Calculated properties

Task: estimate the r2SCAN on HSE06 geometries result for a N–Ga defect pair (NO–GaAl) in α-Al₂O₃ in R-3c (charge 0, spin 1/2, about C1 symmetry, nucleus: Al with 5 O at 1.84 to 2.02 Å and 1 N at 2.03 Å, 2.03 Å from the atom with the most spin) (remark: the isotropic part lacks core polarization).
Answer: a_iso(²⁷Al) 1.49 MHz and ²⁷Al dipolar hyperfine coupling b (A∥ = a_iso + 2b) 3.33 MHz

Q: What does PBEsol on HSE06 geometries give for a Pt dopant on an Al site (PtAl) in wurtzite AlN in P6₃mc (charge -1, spin 1, about Cs symmetry, nucleus: Al with 4 N at 1.85 to 1.90 Å, 3.1 Å from the atom with the most spin, mean of 2 alike) (remark: the isotropic part lacks core polarization)?
A: The a_iso(²⁷Al) is -2.94 MHz and the ²⁷Al dipolar hyperfine coupling b (A∥ = a_iso + 2b) is -0.38 MHz.